1. In3 N1 Sb2 (Immm, orthorhombic), under an applied pressure of 4.5 GPa: PBE+D3(BJ) lattice constant a 3.232 Å, cell length b 5.336 Å, c lattice constant 14.60 Å, volumetric mass density 7.941 g/cc, average nearest-neighbour interatomic distance 2.544 Å, d_min(In–first shell) 2.270 Å